First-principles data

HSE06 run on 1T-PtSe2 (remark: doubtful: it includes the strain energy of another functional's geometry) finished: energy relative to the P21/c structure = -55.76 meV/atom